DFT results

With LDA, we obtain for a nanosheet of rhombohedral Sb₂SeTe₂ (space group R-3m) (1-layer) a ΔE_f of -0.08 eV/atom. With rev-vdW-DF2, we obtain for monoclinic Hf₃S₂Se₂Te₂ (space group C2/m) a ΔE_f of -1.30 eV/atom.